Simulation summary

| Compound | Symmetry | Case | Theory | E_surf [J m⁻²] |
|---|---|---|---|---|
| BaMg2Ag4 (101) surface | I4/mmm, tetragonal | a half layer of Ba termination above Mg | r2SCAN meta-GGA | 0.76 |
| Ba3Ti4O9 (001) surface | C2, monoclinic | Ti termination above 3 O | r²SCAN+U | 0.89 |
| Fe2VGa (110) surface | Fm-3m, cubic | Fe2VGa termination above Fe2VGa | r2SCAN meta-GGA | 2.19 |
| Ba6O5F (10-1) surface | C2/m, monoclinic | Ba termination above Ba5O5F | r2SCAN meta-GGA | 0.35 |